- LaNiRhSbP [P4/nmm], (101) surface, ending in La over NiP: r²SCAN Δz of surface La (positive away from the slab center) -0.24 Å
- trigonal Bi4In2S9 [P-3c1, #165]: r2SCAN+rVV10 with HSE06 band edges p-type doping limit above the VBM 0.31 eV, n-type doping limit below the CBM 0.10 eV
- Ge-I, V_Ge-Li_i associate: HSE06 (remark: the atom fills the vacancy) pair binding energy (p-type limit, E_F = E_v, positive means attraction) 0.55 eV, pair binding energy (E_F = E_v + E_g/2, positive means attraction) 1.05 eV, pair binding energy (n-type limit, E_F = E_c, positive means attraction) 1.51 eV, pair binding energy (neutral pair from neutral constituents, positive means attraction) 1.30 eV
- Pd3Bi [Pmma], (010) surface, ending in PdBi over 2 Pd: r²SCAN workfunction 4.2 eV
- Ba2BiInSe5 [Cmc21], (010) surface, ending in Se over Se, from the bulk band edges: r2SCAN+rVV10 ionization potential 6.0 eV
- orthorhombic ordered Sn0.875Ge0.125O2 [Immm, #71], N_O, crystallographic site 8l, frac. coords. 0 0.19 0.38, growth regime where the defect forms most easily: r2SCAN with HSE06 band edges (remark: further charges may be stable) formation energy with the Fermi level at midgap 2.64 eV
- SmPt2Si2 [P4/nmm], (001) surface, ending in Sm over Pt and, on the other side, ending in Si over 2 Pt: r²SCAN mean specific surface energy 1.73 J/m2, azimuthally averaged mean surface stress (tensile > 0) 0.2 N/m
- KLiYF5 [P21/c], interstitial Y: r2SCAN with HSE06 band edges (remark: further charges may be stable) number of unpaired electrons per defect of charge +3 0.00, number of unpaired electrons per defect of charge +2 1, number of unpaired electrons per defect of charge +1 0.00, number of unpaired electrons per defect of charge 0 1, number of unpaired electrons per defect of charge -3 0.00
- Ag2InAlTe4 [I-4], Ag vacancy, site 2c at 0 0.5 0.25: HSE06 trap level E_t − E_v (0/1-) 0.05 eV, trap depth E_c − E_t (0/1-) 1.48 eV
- alpha-ZnMoO4, (010) surface, top layer O, then 2 O and Mo: r²SCAN specific surface energy 0.5 J/m2
- monoclinic Ca2InOsO6 [P21/c, #14], (001) surface, top layer 2 O, then InOs, from the bulk band edges: HSE06 ionization potential 5.8 eV
- tetragonal MgCdSi2As4 [I-4, #82], Al_Mg, under the most favorable growth conditions for the defect: r2SCAN with HSE06 band edges formation energy E_f of the defect with charge +1 for a Fermi level at the top of the valence band -0.35 eV, formation energy E_f of the defect with charge 0 for a Fermi level at the top of the valence band 1.50 eV, formation energy E_f of the defect with charge -1 for a Fermi level at the top of the valence band 3.69 eV
- LiNb6Cl19 [Pmma], interstitial H: r2SCAN+rVV10 with HSE06 band edges trap level E_t − E_v (1+/0) 0.85 eV, trap depth E_c − E_t (1+/0) 0.83 eV, trap level E_t − E_v (0/1-) 1.53 eV, trap depth E_c − E_t (0/1-) 0.15 eV
- monoclinic ZnAs2O4 [P21/c, #14], Ge_As, Wyckoff 4e, x = 0.01, y = 0.73, z = 0.09: r2SCAN+rVV10 with HSE06 band edges trap level E_t − E_v (1+/0) 2.03 eV, trap depth E_c − E_t (1+/0) 2.82 eV, trap level E_t − E_v (0/1-) 2.04 eV, trap depth E_c − E_t (0/1-) 2.80 eV
- monoclinic PdSeO3 [C2/m, #12], F_O, 8j site at (0.22, 0.31, 0.71), in equilibrium with the host's decomposition products: r2SCAN+rVV10 with HSE06 band edges formation energy with the Fermi level at midgap 1.27 eV
- hexagonal LaPt2In [P63/mmc, #194], (0001) surface, top layer Pt, then In: r²SCAN workfunction 4.5 eV
- chalcopyrite BeSnAs2 [I-42d, #122], (101) surface, top layer Sn, then As: r²SCAN workfunction 4.9 eV
- triclinic SrY2Si3O10 [P-1, #2], N_O, on the 2i (0.24, 0.89, 0.49) site: r2SCAN with HSE06 band edges zero-phonon line for electron capture in charge state 0 4.13 eV, relaxation energy for electron capture in charge state 0 1.44 eV, average phonon energy ⟨ħω⟩ for electron trapping at a defect of charge 0 81 meV, lower bound on the HR factor for electron capture at charge 0 17.8, classical nonradiative multiphonon (NMP) barrier for electron capture in charge state 0 1.25 eV, free-to-bound emission peak (radiative electron capture, initial q = 0) 2.69 eV
- Ba(PF6)F [P-1], Ho on Ba's site, in the growth that favours it most: r2SCAN with HSE06 band edges formation energy E_f of the defect with charge +1 for a Fermi level at the top of the valence band -3.05 eV, formation energy E_f of the defect with charge 0 for a Fermi level at the top of the valence band 3.01 eV, formation energy E_f of the defect with charge -1 for a Fermi level at the top of the valence band 7.95 eV
- rhombohedral MgPdF6 [R-3, #148], (0001) surface, top layer a half layer of Mg, then 3 F, from the bulk band edges: r²SCAN ionization potential 10.5 eV
- cubic Y3Al5O12 [Ia-3d, #230], Ta diffusing interstitially, garnet, 5+ charge state: HSE06 (remark: In r2SCAN a form with the displaced host atom further from the guest, or the host further rearranged, lies up to 0.5 eV below the lowest compact form) 3D migration barrier 2.08 eV
- SiC [P3m1], As on Si's site, site 1b at 1/3 2/3 0.6, in the growth that favours it most: r2SCAN with HSE06 band edges formation energy with the Fermi level at midgap 1.40 eV
- Cu(TixCo1−x)2S4 (x = 0.75) [Fd-3m, #227], disordered solid solution: r²SCAN mean Ti–S NN distance 2.44 Å, mean Co–S NN distance 2.31 Å
- monoclinic C10H10Na2O8S2 [P21/c, #14], V_H, Wyckoff position 4e at (0.32, 0.24, 0.87), chemical potentials fixed by the host's decomposition products: r2SCAN+rVV10 with HSE06 band edges formation energy with the Fermi level at midgap 2.19 eV
- orthorhombic Cd2ZnTe2Se [Cmc21, #36], In_Cd: HSE06 (remark: further charges may be stable) trap level E_t − E_v (1+/0) 1.73 eV, trap depth E_c − E_t (1+/0) 0.01 eV
- rhombohedral LaAl3(BO3)4 [R32, #155], pair of Al_B and B_Al antisite defects, charge: 0: r²SCAN (remark: ends as another defect, in which an exchanged atom lies far from the site that it was given) E_f (close antisite pair) 3.00 eV
- Mg2Al4Si5O18 [Cccm], Mg vacancy: r2SCAN with HSE06 band edges (remark: further charges may be stable) PL FWHM (300 K, electron capture, initial charge -1) 0.87 eV
- spinel Co3S4, (311) surface, top layer Co, then 3 S, from the bulk band edges: r²SCAN ionization potential 5.5 eV
- Y6AuS5 [C2/m], (131) surface, ending in Y6AuS5 over Y6AuS5: r²SCAN direction-averaged surface stress (tensile positive) 1.6 N/m
- tetragonal ordered Mg0.5Cd0.5Se [P-4m2, #115]: r2SCAN+rVV10 with HSE06 band edges p-type doping limit above the VBM 0.12 eV, n-type doping limit below the CBM -0.49 eV
- L-SbOF, N_O, under the most favorable growth conditions for the defect: r2SCAN+rVV10 with HSE06 band edges (remark: further charges may be stable) formation energy E_f of the defect with charge +3 for a Fermi level at the top of the valence band 2.61 eV, formation energy E_f of the defect with charge +2 for a Fermi level at the top of the valence band 2.98 eV, formation energy E_f of the defect with charge +1 for a Fermi level at the top of the valence band 2.88 eV, formation energy E_f of the defect with charge 0 for a Fermi level at the top of the valence band 3.02 eV, formation energy E_f of the defect with charge -1 for a Fermi level at the top of the valence band 4.14 eV
- orthorhombic Sr2SnO4 [Cmce, #64], Li_Sr, under the most favorable growth conditions for the defect: r2SCAN with HSE06 band edges formation energy with the Fermi level at midgap 1.11 eV